Calculated properties

Calculations on the hafnium zirconium vanadium silicide HfZrV₂Si₄ (Pmm2, no. 25) (under 2.5 GPa pressure) with r2SCAN meta-GGA yield a lattice constant a of 3.536 Å, a lattice constant b of 7.281 Å, a lattice constant c of 4.776 Å, a density of 6.535 g/cm³, a mean distance to the nearest neighbour of 2.521 Å and a shortest distance from Si to its first shell of neighbours of 2.444 Å. Calculations on Zn₃SeTe₂ (C222, no. 21) with DFT (PBEsol) yield a hole mass (harmonic mean over directions) of 0.190 m_e and an energy relative to the I-4m2 order of -0.493 meV/atom.